## amorphous-phase Y₂Si₂O₇, one Ar atom
rev-vdW-DF2 on r2SCAN+rVV10 geometries results
remark: not checked against measurements; a learned potential made the glass; in some cells one of the path's saddles is unconfirmed, so the barrier may be too low, or a lower path may be missing
median permeation activation energy EP (5 cells, maximum along the most favorable pathway through the glass, measured from the free gas): 3.70 eV
diffusion energy barrier ΔE_diff (top of the easiest pathway through the glass, with the lowest-energy site as zero), median value for 5 cells: 3.00 eV

## amorphous TiSi2O6, one Xe atom
PBE0-D3(BJ) on r2SCAN+rVV10 geometries results
remark: not checked against measurements; a learned potential made the glass
median permeation activation energy EP (5 cells, maximum along the most favorable pathway through the glass, measured from the free gas): 2.67 eV

## amorphous-phase MgSiO₃, one triplet O2 molecule, at one cell's bottleneck, in a ring of 1 Mg, 4 Si and 5 O atoms, centred 1.8 Å from the nearest atom of the undisturbed glass, closest contact O to Mg 2.14 Å
PBE0-D3(BJ) on r2SCAN+rVV10 geometries results
remark: not checked against measurements; a learned potential made the glass; the search can miss sites where the gas takes an electron or reacts; a lower path may be missing
ETS − E_gas for permeation (TS: highest point of the easiest path through the glass, gas: free-gas reference state): 3.15 eV
Ea for diffusion (highest transition state on the easiest route through the glass vs. the most stable site): 3.08 eV

## amorphous-phase MgAl₂O₄, one H2 molecule, at one cell's bottleneck, in a ring of 4 Al and 4 O atoms, centred 1.66 Å from the nearest atom of the undisturbed glass, closest contact H to O 1.93 Å
r2SCAN+rVV10 results
remark: not checked against measurements; a learned potential made the glass; bonds of the glass change; a lower path may be missing
ETS − E_gas for permeation (TS: highest point of the easiest path through the glass, gas: free-gas reference state): 2.17 eV
Ea for diffusion (highest transition state on the easiest route through the glass vs. the most stable site): 1.98 eV
ΔE_ZPE for the barrier to permeation: 0.24 eV